Simulation summary

rev-vdW-DF2 predicts that adsorbed RuOF3 on Ru(0001) has a nearest-neighbour distance from adsorbate Ru to surface Ru of 2.46 Å, a minimum adsorbate–surface F–Ru distance of 2.14 Å, a minimum adsorbate–surface O–Ru distance of 1.92 Å, a d_max(Ru-F) within the adsorbate of 2.03 Å and a Ru–O bond length in the adsorbate of 1.84 Å. r²SCAN+rVV10 predicts that the reaction Si(nBu)(OH)3 → Si(nBu)(OH)2* + OH* (Si(nBu)(OH)3 = butyltrihydroxysilane) on pristine TiN(100) (1.16 nm² cell) (remark: this method missed its lab check on barriers) has a surface reaction barrier starting from the adsorbed state of 0.73 eV and a ΔE_TS (vs. separated reactants) of -1.45 eV. transition-state theory on HSE06-D3(BJ)//r²SCAN+rVV10 predicts that the reaction [C4H9S]* + Ru(EtCp)2 → EtCp* + [C4H9S]Ru(EtCp) (Ru(EtCp)2 = bis(ethylcyclopentadienyl)ruthenium) at a full inhibitor layer of butanethiol (bound by BuSH + OH* → C4H9S* + H2O; 2.7 per nm²) on amorphous TiO2 with 4.1 OH per nm² (1.46 nm² cell, gas at 10 Pa) (remark: not checked against measurements; from a constrained structure, not a true saddle; one patch of a glass that a learned potential made; the constraint may raise the top; the products lie above the transition state; with estimated vibrations) has an Arrhenius E_a of the reaction from the adsorbed state at 250 °C of 2.16 eV, a log10 of the forward rate constant from the adsorbed state (s⁻¹) at 250 °C of -8.1 and a base-10 logarithm of the reactive sticking coefficient, 250 °C of -18.5. B3LYP-D4/C-PCM predicts that the reaction of HF with Ge(SiH3)(OH)2–SiH3 (model compound for SiGe) that cleaves the Ge–Si linkage in aqueous solution (3 further explicit waters, etchant at 1 mol/L, associative path) (remark: this method missed its lab check; ωB97M-V's barriers for Ge and SiGe are far above those from measured etch rates) has a free energy difference at 25 °C between the two points that fix the ωB97M-V barrier (upper minus lower) of 159.6 kJ/mol. B2GP-PLYP-D3(BJ)//ωB97X-D3(BJ) gives the gas-phase dissociative electron attachment e⁻ + AlF(NH2)2 → Al(NH2)2⁻ + F (remark: not checked against measurements) a thermodynamic threshold (T = 0 K) of 5.89 eV. optB88-vdW//rev-vdW-DF2 gives MoO bound to the (001) face of β-Mo2N terminated by both molybdenum and nitrogen (remark: the same calculation in rev-vdW-DF2 missed its lab check) a formation energy referenced to solid Mo and gas-phase H2O and H2 of 0.19 eV. ωB97X-D3(BJ) predicts that gaseous LuI3⁻ (doublet, anion of: lutetium triiodide) has a zero-point vibrational energy (ZPVE) of 0.037 eV. PBE0-D3(BJ) on r²SCAN+rVV10 geometries predicts that one CO molecule in amorphous SiBCN with 8% H (modelled as Si28B24N54C8H10) (at one cell's bottleneck, in a ring of 3 Si, 4 B, 1 C and 6 N atoms, centred 1.56 Å from the nearest atom of the undisturbed glass, closest contact O to H 1.86 Å) (remark: not checked against measurements; the glass is a bond-switching model; for the intact gas, which may also react with the glass) has an activation energy of permeability (peak of the lowest-barrier path across the glass, gas-phase reference) of 1.64 eV and a percolation barrier for diffusion through the glass, measured from the deepest site of 2.06 eV. r²SCAN+rVV10 predicts that a single Ni adatom on θ-TaN(0001), with a full layer of NH in the places of the next N (remark: this method missed its lab check on metal adatoms; the program warned about an electronic state; the slab's magnetism may be an artefact; an idealized termination) has an adatom adsorption energy, E_ads = E(slab+atom) − E(slab) − E(atom) of -2.650 eV. r²SCAN+rVV10 predicts that Li adatom on free-standing 1H-MoS2 monolayer with a θ = 21.8° 5-7 tilt GB featuring Mo-Mo bonds (remark: not checked against measurements) has an activation energy for penetration of the sheet from the site where it lands of 2.10 eV. r²SCAN ΔSCF on r²SCAN+rVV10 geometries predicts that a C atom (in C4F5; bonded to 2 F and C) of reacted hexafluorobutadiene (split into C4F5 (on N) and F (on Si)) on amorphous Si3N4 (NH2: 4.3 nm⁻², NH: 4.3 nm⁻²) (coverage 0.86 per nm²) (remark: not checked against measurements; one small patch, and a learned potential made the glass; the surface is metastable, as it has a lower form; other products may be lower) has a C 1s chemical shift in the initial-state approximation, referenced to carbon bonded to 2 F and one C in the free C4F6 molecule of -1.34 eV. ωB97M-V//ωB97X-D3(BJ) gives the gas-phase dissociative ionization e⁻ + Sn(allyl)Cl3 → Sn(allyl)Cl2⁺ (rearranged) + Cl + 2 e⁻ (remark: not checked against measurements) a thermodynamic threshold (T = 0 K) of 10.77 eV. LDA gives zinc-doped ZrO2 in the polar Pca2_1 phase, Zn on 3.12% of cation sites with compensating V_O on 1.56% of O sites (stress-free, one quasi-random Zr31ZnO63 cell) (remark: not checked against measurements) a lattice constant a of 5.206 Å, a cell length b of 5.014 Å and a c lattice parameter of 5.043 Å. r²SCAN-D4//ωB97X-D3(BJ) predicts that the gas-phase dissociative ionization e⁻ + Si(nPr)(OMe) → Si(OMe)⁺ + nPr + 2 e⁻ (remark: not checked against measurements) has a thermodynamic threshold (T = 0 K) of 9.09 eV. LAK on r²SCAN geometries gives an H atom (of a hydroxyl; nearest O at 0.980 and 2.28 Å; its O has Zn at 2.13 Å (which has 4 O), In at 2.20 Å (6 O), In at 2.20 Å (5 O)) at an O vacancy holding two H (charge +2; as one H on metal and a hydroxyl; the missing O was bonded to 2 In and 1 Ga; nearest metals Ga at 1.9 Å, In at 2.0 Å, In at 2.3 Å, Ga at 3.3 Å and Zn at 3.6 Å) in InGaZnO4 (amorphous, quench rate = 3 K/ps) (remark: such values missed their lab check, which had only other elements; a learned potential made the glass) a ²H C_Q of 0.258 MHz and an asymmetry η_Q of the quadrupole coupling tensor of 0.04. r²SCAN gives wurtzite Al0.67Sc0.33N with La on 16.7% of the cation sites ((0001) film at +1% biaxial strain, one quasi-random Al24Sc16La8N48 cell) (remark: the same calculation in r2SCAN+rVV10 missed its lab check) a thickness-extensional coupling factor squared, k_t² of 14.3 %.